Simulation summary

1. gas-phase electron-impact dissociative ionization SnBr₂I + e⁻ → Br⁺ + SnBrI + 2e⁻: r²SCAN-D4//ωB97X-D3(BJ) (remark: not checked against measurements) 0 K thermochemical limit for the reaction 13.53 eV
2. reaction Ru(cyclo[C(CHCH3)CHCHCHCH])(dmpd)* → Ru(dmpd)* + cyclo[C(CHCH3)CHCHCHCH]* on Ru(10-11), dmpd: 2,4-dimethylpentadienyl: r²SCAN+rVV10//rev-vdW-DF2 (remark: this method puts whole depositions too far uphill; close to its periodic image, so may depend on the cell's size) energy of reaction with all species adsorbed separately -1.13 eV
3. amorphous HfO₂ on an amorphous InGa₃Zn₂O₈ substrate, Ga atom (bonded to 4 O at 1.82 to 1.95 Å; 2.5 Å from the defect's centre; 5.1 Å into the amorphous InGa3Zn2O8 from the interface) at an O vacancy (charge +2; 4.1 Å into the amorphous InGa3Zn2O8 from the interface) in a stack: PBEsol ΔSCF on HSE06 geometries (remark: atoms' shifts narrowly missed their lab check; one small model of the interface; includes a wider rearrangement of the stack; atoms move off their sites) Ga 2p CLS vs. mean BE inside defect-free a-InGa₃Zn₂O₈ 0.73 eV, Ga 2p binding energy shift due to initial-state effects, relative to the line averaged over the interior of the amorphous InGa₃Zn₂O₈ before the defect is introduced 0.83 eV, Ga 2p binding energy shift arising from final-state effects, relative to the average line inside the amorphous InGa₃Zn₂O₈ in the absence of the defect -0.10 eV
4. gaseous W(OSi(OH)(OSiH3)2)Cl4: ωB97M-V//ωB97X-D3(BJ) lowest-energy spin multiplicity 2
5. gas-phase reaction cyclo[C(CH2CH3)CH2CH2CHCHCH] → cyclo[C(CH2CH3)CH2CHCHCHCH] + H: a collision-limit estimate on CCSD(T)//PBE0-D3(BJ) with Lindemann falloff (remark: not checked against measurements) decadic logarithm of the maximum rate coefficient in s⁻¹ at 300 °C in 100 Pa of N₂ -12.4
6. the reaction Rh(CH2CHCHCH)(Cp)* → Rh(Cp)* + CH2CHCHCH* on Rh(111): r²SCAN+rVV10//rev-vdW-DF2 (remark: the same calculation in rev-vdW-DF2 missed its lab check; the slab's lower magnetic state isn't used) forward barrier E_a,fwd, referenced to the adsorbed reactant 0.16 eV
7. CdI2-type hafnium disulfide, Mo in an interstitial position: r²SCAN+rVV10 (remark: this charge state isn't settled) Q_Bader(Mo), q = +3 1.47 e, Q_Bader(Mo), q = +2 1.26 e, Q_Bader(Mo), q = 0 0.96 e
8. (101̄4) MgCl₂, reaction Mg(THF)* + THF(g) → Mg(THF)2* at a top Mg atom (originally bonded to 5 Cl), cell area 1.56 nm²: r²SCAN+rVV10 (remark: not checked against measurements; a state may be metastable) reaction energy of the ligand's uptake -0.42 eV
9. ZrAl (space group Cmcm), Zr vacancy: PBEsol + dilute-defect thermodynamics (remark: not checked against measurements) effective defect formation energy in the stoichiometric compound at low temperature 2.99 eV
10. aqueous half-reaction [Mn(NH3)(H2O)5]³⁺ + H2O + e⁻ ⇌ [Mn(NH3)(H2O)6]²⁺: LC-ωPBE-D3(BJ)/SMD//B3LYP-D4 with no outer waters and a literature proton hydration energy (remark: the same calculation in ωB97M-V/SMD missed its lab check; the method's mean absolute error on like measurements is 0.44 V) standard half-cell reduction potential versus SHE 1.71 V
11. gas-phase dissociation InH(OEt) → In(OEt) + H: CCSD(T)//ωB97X-D3(BJ) (remark: not checked against measurements) 0 K bond dissociation energy 0.82 eV
12. amorphous indium gallium zinc oxide with an atomic ratio of In:Ga:Zn = 2:1:1, O atom (bonded to 3 In; 2.85 Å from the defect) at an O vacancy holding one H (charge +1; as H on metal; the missing O was bonded to 3 In and 1 Zn; nearest metals Zn at 1.9 Å, In at 2.2 Å, In at 2.4 Å, In at 2.6 Å and In at 3.5 Å): LAK on r²SCAN geometries (remark: such values missed their lab check; a learned potential made the glass) ¹⁷O quadrupole coupling C_Q (eQV_zz/h) 4.51 MHz